Computed values

- amorphous SiO₂ on (010) β-Ga₂O₃, Ga atom (bonded to 5 O at 1.77 to 2.02 Å; 0.5 Å into the amorphous SiO2 from the interface) in a stack: PBEsol ΔSCF on HSE06 geometries (remark: atoms' shifts narrowly missed their lab check; one small model of the interface; includes this model's interface dipole) shift in the gallium 2p binding energy from its average in the interior of the beta-Ga₂O₃ 0.87 eV, initial-state part of the Ga 2p shift (relative to the mean line inside the β-Ga2O3) 0.55 eV, final-state (screening) part of the Ga 2p shift (relative to the mean line inside the β-Ga2O3) 0.32 eV
- low-density a-InGaZnO₄ model with ρ = 5.24 g·cm⁻³, Ga atom (neighbours O at 1.85, 1.92, 1.99 and 2.00 Å; H at 1.65 Å; nearest metal In at 3.08 Å; 1.65 Å from the defect) at interstitial H (charge -1; as H on metal; nearest metals Ga at 1.6 Å, In at 2.0 Å, Ga at 2.9 Å, Ga at 3.1 Å and Ga at 3.1 Å): r2SCAN ΔSCF (remark: not checked against measurements; a learned potential made the glass; usually not the lowest form at this charge; without the cell's charged background, about 0.2 eV higher per unit of positive charge) core-electron binding energy shift ΔCEBE of Ga 2p from the Ga mean in the defect-free film -0.14 eV
- amorphous In-Ga-Zn-O (In:Ga:Zn = 2:2:1), Ga atom (neighbours O at 1.80, 1.83, 1.87 and 1.93 Å; nearest metal Ga at 3.05 Å; 2.4 Å from the defect) at interstitial H (charge +1; as a hydroxyl; nearest metals Ga at 2.4 Å, Zn at 2.6 Å, In at 2.7 Å, Ga at 2.8 Å and In at 2.9 Å): r2SCAN ΔSCF (remark: not checked against measurements; a learned potential made the glass; without the cell's charged background, about 0.2 eV higher per unit of positive charge) core-electron binding energy shift ΔCEBE of Ga 2p from the Ga mean in the defect-free film 0.31 eV
- amorphous In-Ga-Zn-O (In:Ga:Zn = 3:1:1), Ga atom (neighbours O at 1.88, 1.92, 1.96 and 1.97 Å; H at 1.86 Å; nearest metal In at 3.01 Å; 1.86 Å from the defect) at an O vacancy holding one H (charge +1; as H on metal; the missing O was bonded to 3 In and 1 Ga; nearest metals Ga at 2.0 Å, In at 2.3 Å, In at 2.4 Å, In at 2.5 Å and In at 2.9 Å): r2SCAN ΔSCF (remark: not checked against measurements; a learned potential made the glass; without the cell's charged background, about 0.2 eV higher per unit of positive charge) core-electron binding energy shift ΔCEBE of Ga 2p from the Ga mean in the defect-free film 0.29 eV
- amorphous In-Ga-Zn oxide (In:Ga:Zn = 1:3:6), Ga atom (with a share of the trapped electrons; neighbours O at 1.86, 1.89 and 1.90 Å; nearest metal Ga at 2.51 Å; 1.67 Å from the defect) at an O vacancy (charge 0; the missing O was bonded to 1 In, 2 Ga and 1 Zn; nearest metals Ga at 1.7 Å, Ga at 1.7 Å, Zn at 1.8 Å, In at 2.7 Å and Ga at 3.2 Å): LAK ΔSCF on r2SCAN geometries (remark: not checked against measurements; a learned potential made the glass) core-electron binding energy shift ΔCEBE of Ga 2p from the Ga mean in the defect-free film 0.07 eV
- amorphous In-Ga-Zn oxide (In:Ga:Zn = 2:1:1), Ga atom (with a share of the trapped electrons; neighbours O at 1.86, 1.91 and 1.97 Å; nearest metal Ga at 2.63 Å; 1.52 Å from the defect) at an O vacancy (charge 0; the missing O was bonded to 2 Ga and 1 Zn; nearest metals Ga at 1.4 Å, Ga at 1.5 Å, Zn at 2.1 Å, Ga at 2.8 Å and Ga at 3.7 Å): LAK ΔSCF on r2SCAN geometries (remark: not checked against measurements; a learned potential made the glass) core-electron binding energy shift ΔCEBE of Ga 2p from the Ga mean in the defect-free film -0.34 eV
- wurtzite GaN (P6₃mc, no. 186), Nb-for-Ga substitution, charge +2, atom: Ga with 4 N at 1.92 to 2.03 Å, 3.3 Å from the defect: HSE06 ΔSCF on r2SCAN geometries (remark: such values missed their lab check, which had only other elements) Ga 2p XPS chemical shift relative to the defect-free host 0.96 eV
- amorphous Ga-Zn oxide (Ga:Zn = 1:1), Ga atom (with a share of the trapped electrons; neighbours O at 1.88, 1.90 and 1.94 Å; nearest metal Ga at 2.36 Å; 1.5 Å from the defect) at an O vacancy (charge 0; the missing O was bonded to 3 Ga; nearest metals Ga at 1.5 Å, Ga at 1.7 Å, Ga at 2.7 Å, Zn at 3.1 Å and Zn at 3.2 Å): LAK ΔSCF on r2SCAN geometries (remark: not checked against measurements; a learned potential made the glass) core-electron binding energy shift ΔCEBE of Ga 2p from the Ga mean in the defect-free film -0.31 eV
- amorphous In-Ga-Zn-O (In:Ga:Zn = 1:4:1), Ga atom (neighbours O at 1.91, 1.94, 1.99, 2.00, 2.01 and 2.33 Å; nearest metal Ga at 2.82 Å), quenched structure 1, no defects: LAK ΔSCF on r2SCAN geometries (remark: not checked against measurements; a learned potential made the glass) core-electron binding energy shift ΔCEBE of Ga 2p from the Ga mean in the defect-free film -0.23 eV
- amorphous Ga-Zn oxide (Ga:Zn = 2:1), random atom, defect-free: HSE06 ΔSCF on r2SCAN geometries (remark: not checked against measurements; a learned potential made the glass) mean Ga 2p binding energy of 4 sites minus that of all Ga atoms in the defect-free film -0.16 eV, Eb(Ga 2p, lowest of 4 sites) − Eb(Ga 2p, defect-free film mean) -0.50 eV, Ga 2p chemical shift with respect to the average Ga 2p binding energy in the defect-free film, highest of 4 sites 0.28 eV, 1σ scatter in ΔEB(Ga 2p) over 4 sites 0.32 eV, mean O 1s binding energy of 16 sites minus that of all O atoms in the defect-free film -0.09 eV, Eb(O 1s, lowest of 16 sites) − Eb(O 1s, defect-free film mean) -0.79 eV
- amorphous In-Ga-Zn-O (In:Ga:Zn = 2:1:2), nearest metal to an H on metal at an O vacancy holding one H (charge +1): r2SCAN ΔSCF (remark: not checked against measurements; a learned potential made the glass; without the cell's charged background, about 0.2 eV higher per unit of positive charge) average Ga 2p binding energy shift for 6 sites occupied by Ga, with respect to the Ga average in the defect-free film 0.28 eV, Ga 2p BE shift vs. the defect-free film's Ga mean (lowest of 6 Ga sites) 0.14 eV, Ga 2p chemical shift with respect to the average Ga 2p binding energy in the defect-free film, highest of 6 sites where that atom is gallium 0.42 eV
- Ga₂O₃ in the amorphous phase, Ga atom (neighbours O at 1.85, 1.91 and 1.94 Å; H at 1.58 Å; nearest metal Ga at 2.69 Å; 1.58 Å from the defect) at interstitial H (charge -1; as H on metal; nearest metals Ga at 1.6 Å, Ga at 2.1 Å, Ga at 2.8 Å, Ga at 2.8 Å and Ga at 3.5 Å): r2SCAN ΔSCF (remark: not checked against measurements; a learned potential made the glass; usually not the lowest form at this charge; without the cell's charged background, about 0.2 eV higher per unit of positive charge) core-electron binding energy shift ΔCEBE of Ga 2p from the Ga mean in the defect-free film -0.05 eV
- zinc-blende AsGa (F4̄3m, no. 216), Ga self-interstitial, charge +1, atom: Ga with 4 Ga at 2.64 Å and 6 As at 2.88 Å, part of the defect: r2SCAN ΔSCF (remark: such values missed their lab check, which had only other elements; one k-point can split like atoms by about 0.3 eV) Ga 2p XPS chemical shift relative to the defect-free host 0.10 eV, Ga 2p BE shift due to initial-state effects, relative to the perfect lattice 0.10 eV, core-hole screening component of the gallium 2p XPS chemical shift vs. the defect-free crystal 0.00 eV
- amorphous Ga-Zn oxide (Ga:Zn = 1:5), Ga atom (neighbours O at 1.83, 1.83, 1.99 and 2.21 Å; H at 1.60 Å; nearest metal Zn at 2.91 Å; 1.6 Å from the defect) at an O vacancy holding one H (charge -1; as H on metal; the missing O was bonded to 2 Ga and 1 Zn; nearest metals Ga at 1.7 Å, Zn at 1.8 Å, Ga at 2.5 Å, Zn at 3.1 Å and Zn at 3.3 Å): HSE06 ΔSCF on r2SCAN geometries (remark: not checked against measurements; a learned potential made the glass; metals trap two of the electrons, and in HSE06 such forms are almost never as stable as charge +1; without the cell's charged background, about 0.2 eV higher per unit of positive charge) core-electron binding energy shift ΔCEBE of Ga 2p from the Ga mean in the defect-free film -0.22 eV
- amorphous Al₂O₃ on (2̄01) β-Ga₂O₃, Ga atom (bonded to 1 H at 1.75 Å and 3 O at 1.79 to 1.83 Å; bonded to the added H; 0.5 Å into the β-Ga2O3 from the interface) at an O vacancy with added H (charge +1; 1.0 Å into the β-Ga2O3 from the interface) in a stack: HSE06 ΔSCF (remark: atoms' shifts narrowly missed their lab check; one small model of the interface; the glass has partly ordered) core-level Ga 2p binding-energy shift (relative to the mean line inside the β-Ga2O3 without the defect) 0.67 eV
- amorphous In-Ga-Zn-O (In:Ga:Zn = 10:1:1), Ga atom (with a share of the trapped electrons; neighbours O at 1.84, 1.88 and 1.91 Å; nearest metal In at 2.86 Å; 1.61 Å from the defect) at an O vacancy holding one H (charge -1; as H on metal; the missing O was bonded to 3 In; nearest metals Ga at 1.6 Å, In at 2.1 Å, In at 2.1 Å, In at 2.2 Å and In at 3.9 Å): r2SCAN ΔSCF (remark: not checked against measurements; a learned potential made the glass; it may ionize in a larger cell; metals trap two of the electrons, and in HSE06 such forms are almost never as stable as charge +1; without the cell's charged background, about 0.2 eV higher per unit of positive charge) core-electron binding energy shift ΔCEBE of Ga 2p from the Ga mean in the defect-free film -0.38 eV
- amorphous In-Ga-Zn oxide (In:Ga:Zn = 1:3:2), Ga atom (with a share of the trapped electrons; neighbours O at 1.89, 1.90 and 1.99 Å; nearest metal Ga at 2.45 Å; 3.46 Å from the defect) at interstitial H (charge -1; as a hydroxyl; nearest metals Ga at 2.4 Å, Zn at 2.7 Å, Ga at 2.9 Å, In at 3.1 Å and In at 3.2 Å): r2SCAN ΔSCF (remark: not checked against measurements; a learned potential made the glass; metals trap two of the electrons, and in HSE06 such forms are almost never as stable as charge +1; includes a lasting rearrangement of the glass; without the cell's charged background, about 0.2 eV higher per unit of positive charge) core-electron binding energy shift ΔCEBE of Ga 2p from the Ga mean in the defect-free film -0.17 eV
- amorphous In-Ga-Zn-O (In:Ga:Zn = 4:2:3), Ga atom (with a share of the trapped electrons; neighbours O at 1.84, 1.90 and 2.01 Å; nearest metal Zn at 2.54 Å; 1.53 Å from the defect) at an O vacancy (charge 0; the missing O was bonded to 1 In, 1 Ga and 1 Zn; nearest metals Ga at 1.5 Å, Zn at 1.6 Å, In at 2.1 Å, In at 3.2 Å and In at 3.4 Å): LAK ΔSCF on r2SCAN geometries (remark: not checked against measurements; a learned potential made the glass) core-electron binding energy shift ΔCEBE of Ga 2p from the Ga mean in the defect-free film -0.20 eV
- HfO₂/GaAs(110) stack, Ga atom (bonded to 1 O at 1.99 Å and 3 As at 2.45 to 2.63 Å; 0.7 Å into the GaAs from the interface) in a stack: PBEsol ΔSCF on HSE06 geometries (remark: atoms' shifts narrowly missed their lab check; one small model of the interface) Ga 2p chemical shift from the average binding energy in the bulk-like region of the GaAs 0.33 eV, initial-state contribution to the Ga 2p core-level shift relative to the mean line inside the GaAs 0.00 eV, screening contribution to the Ga 2p binding energy shift relative to the average in the GaAs interior 0.33 eV
- a-InGaO (In:Ga = 3:1), Ga atom (with a share of the trapped electrons; neighbours O at 1.87, 1.87 and 1.90 Å; nearest metal Ga at 2.58 Å; 1.6 Å from the defect) at an O vacancy (charge 0; the missing O was bonded to 1 In and 2 Ga; nearest metals Ga at 1.6 Å, Ga at 1.9 Å, In at 2.0 Å, Ga at 3.2 Å and In at 3.2 Å): LAK ΔSCF on r2SCAN geometries (remark: not checked against measurements; a learned potential made the glass) core-electron binding energy shift ΔCEBE of Ga 2p from the Ga mean in the defect-free film -0.26 eV
- a-GaZnO (Ga:Zn = 1:2), Ga atom (neighbours O at 1.82, 1.84, 1.87 and 1.88 Å; nearest metal Zn at 2.85 Å), quenched structure 2, no defects: HSE06 ΔSCF on r2SCAN geometries (remark: not checked against measurements; a learned potential made the glass) core-electron binding energy shift ΔCEBE of Ga 2p from the Ga mean in the defect-free film -0.36 eV
- amorphous In-Ga-Zn-O (In:Ga:Zn = 5:1:3), Ga atom (neighbours O at 1.89, 1.89, 1.99 and 2.02 Å; H at 1.71 Å; nearest metal In at 3.01 Å; 1.71 Å from the defect) at an O vacancy holding one H (charge +1; as H on metal; the missing O was bonded to 1 Ga and 2 Zn; nearest metals Ga at 1.8 Å, Zn at 2.0 Å, Zn at 2.3 Å, Zn at 2.9 Å and Zn at 3.2 Å): LAK ΔSCF on r2SCAN geometries (remark: not checked against measurements; a learned potential made the glass; without the cell's charged background, about 0.2 eV higher per unit of positive charge) core-electron binding energy shift ΔCEBE of Ga 2p from the Ga mean in the defect-free film 0.63 eV
- amorphous In-Ga oxide (In:Ga = 1:2), Ga atom (neighbours O at 1.81, 1.85, 1.89 and 1.92 Å; nearest metal Ga at 3.08 Å; 2.67 Å from the defect) at interstitial H (charge +1; as a hydroxyl; nearest metals Ga at 2.5 Å, Ga at 2.6 Å, In at 2.7 Å, Ga at 2.7 Å and In at 2.9 Å): LAK ΔSCF on r2SCAN geometries (remark: not checked against measurements; a learned potential made the glass; includes a lasting rearrangement of the glass; without the cell's charged background, about 0.2 eV higher per unit of positive charge) core-electron binding energy shift ΔCEBE of Ga 2p from the Ga mean in the defect-free film 0.39 eV
- amorphous Ga-Zn oxide (Ga:Zn = 5:1), Ga atom (with a share of the trapped electrons; neighbours O at 1.89, 1.90, 1.95 and 2.10 Å; nearest metal Ga at 2.38 Å; 1.45 Å from the defect) at an O vacancy holding one H (charge -1; as H on metal; the missing O was bonded to 2 Ga and 2 Zn; nearest metals Ga at 1.4 Å, Ga at 1.7 Å, Ga at 2.1 Å, Ga at 3.0 Å and Ga at 3.6 Å): HSE06 ΔSCF on r2SCAN geometries (remark: not checked against measurements; a learned potential made the glass; metals trap two of the electrons, and in HSE06 such forms are almost never as stable as charge +1; without the cell's charged background, about 0.2 eV higher per unit of positive charge) core-electron binding energy shift ΔCEBE of Ga 2p from the Ga mean in the defect-free film -0.89 eV